DFT results

Crystal & Space group & Case & Method & Remark & Result \\
\hline
amorphous Ga$_2$O$_3$ (a-Ga$_2$O$_3$) & - & H atom (neighbours Ga at 1.58 Å (which has 2 O); nearest O at 2.26 and 2.66 Å) at an O vacancy with one H 2.1 Å away (charge 0; as H on metal; the missing O was bonded to 2 Ga; the metals nearest to the vacant site are Ga at 1.2 Å, Ga at 2.2 Å, Ga at 3.2 Å, Ga at 3.5 Å and Ga at 3.5 Å) & r2SCAN & a learned potential made the glass; this form is never the stable one in HSE06 & net s spin on the atom (in its PAW sphere) 0.078 electrons \\
HfO$_2$:Sc (Pca2₁, 12.5% cation-site substitution, 3.12% of O sites vacant for charge balance) & - & (111) film with ε$_{xx}$ = ε$_{yy}$ = +2% in the film plane, one Hf$_{28}$Sc$_4$O$_{62}$ SQS supercell, homogeneous reversal via space group Pbcm, O atoms traversing the cation planes & r2SCAN+rVV10 & this method missed its lab check; real films switch at far lower fields & intrinsic coercive field from the path's steepest slope (forward) 17.6 MV/cm; intrinsic coercive field from the path's steepest slope (backward) 18.0 MV/cm \\
Ge(110)–H (one H per surface Ge) after uptake of 26.5 O per nm² & - & reaction O(g) → O(surface), 1.36 nm² surface cell & rev-vdW-DF2//r2SCAN+rVV10 & r2SCAN+rVV10 missed its lab check on metals; a rebuilt layer, which a real surface needn't reach & mean reaction energy (from zero up to this coverage) -5.60 eV \\
hexagonal AlTa$_2$C & P6$_3$/mmc & one Cl atom captured by the Ta monovacancy, Cl coordinated by 3 Al and 1 Ta, vacancy formation energy included, Cl from HCl releasing H$_2$, removed Ta referenced to elemental Ta & r2SCAN+rVV10 on rescaled r2SCAN geometries & not checked against measurements & solution energy (without zero-point energy) 4.70 eV; solution energy (with zero-point energy from r2SCAN) 4.70 eV \\
amorphous oxide with a metal composition of In:Ga:Zn = 1:4:1 & - & Zn atom (bonded to 4 O at 1.87 to 2.11 Å), defect-free, melt-quenched sample 5 & r2SCAN with semicore states & such values missed their lab check; a learned potential made the glass & quadrupole coupling C_Q of ⁶⁷Zn -32.0 MHz \\
o-HfO$_2$ & Pca2$_1$ & $\mathrm{Sc_{Hf}}$, charge 0, spin 1/2, about C1 symmetry, nucleus: Sc with 7 O at 2.11 to 2.31 Å, part of the defect, 2.16 Å from the atom with the most spin & DD-PBE0 on HSE06 geometries & transition-metal guests' couplings missed their lab check; a lower, rearranged state exists; the electron may be partly the host's own & isotropic ⁴⁵Sc hyperfine coupling a -13.9 MHz; axial ⁴⁵Sc hyperfine coupling b (A∥ = a + 2b) -0.32 MHz \\
Si–H bond-breaking reaction of SiH(SiH$_3$)$_2$–H, a cluster model for Si, with F⁻(aq) & - & no added explicit water, 1 mol L⁻¹ etchant, associative reaction path & ωB97M-V/C-PCM//B3LYP-D4 & this method missed its lab check; with so few waters the separated reactants lie too high, so the etchant seems too reactive & Gibbs energy of the intermediate relative to the separated reactants (adduct, 25 °C) -28.7 kJ/mol; Gibbs energy of the product complex relative to the separated reactants (25 °C) 60.3 kJ/mol \\
interstitial O near SiO$_2$-covered polar faces of GaN & - & 6.2 Å into the amorphous SiO2 from interface 1, the Ga face, (0001), of GaN against SiO2, bonded to 1 O + 1 Si at charge +1, bonded to 1 Ga + 1 Si at charge -2, Fermi level at the VBM of GaN, against O2 molecules & HSE06 & one site in one model; not checked against measurements & formation energy (charge 0) 1.72 eV \\
cubic ordered Mg$_{0.75}$Cd$_{0.25}$Te & P$\bar{4}$3m & $\mathrm{P_{Cd}}$, alloy with an ordered atomic arrangement & r2SCAN+rVV10 with HSE06 band edges & a charge may not be stable & zero phonon line (hole capture at charge 0) 1.52 eV; relaxation energy (hole capture at charge 0) 0.75 eV; mean phonon energy (hole capture at charge 0) 23 meV; lower bound on the Huang Rhys factor (hole capture at charge 0) 33.2; classical barrier to nonradiative capture (hole capture at charge 0) 0.20 eV; emission width at 300 K (hole capture at charge 0) 0.48 eV \\
gas-phase CrO$_2$Cl$_2$ + HN(CH$_3$)$_2$ ⟶ CrO$_2$(N(CH$_3$)$_2$)Cl + HCl & - & - & r2SCAN-D4//ωB97X-D3(BJ) & the same calculation in ωB97M-V missed its lab check on activation energies & activation enthalpy at 298 K (from separated reactants, singlet path) 12.5 kJ/mol \\
bare tetragonal W2N(001), of the β-Mo2N type & - & etch step HF(g) → F (on 1 W) + H (on 1 N) (HF splitting its H-F bond, starting over W and N), 1.46 nm² surface cell & transition-state theory on RPBE//r2SCAN+rVV10 & not checked against measurements; its electronic state is in doubt; the surface is metastable, as it has a lower form & log10 of the rate of crossing the barrier in s⁻¹ (from the gas at 1 Torr, per free site, 600 °C) 2.4 \\
Q³ α-cristobalite SiO$_2$(101) surface (4.9 SiOH nm⁻²) & - & band of the Si-O stretch of O bonded to Hf and Si (mixed with the Hf-O stretch of O bonded to Hf and Si; one mode per cell) at the reacting site before the step O-HfI3* + H → O-HfI2* + HI (earlier: HfI4 binds at O-H and loses I as HI), cell area 1.6 nm² & rev-vdW-DF2 & not checked against measurements & infrared intensity (per cell, field normal to the surface) 400 km/mol \\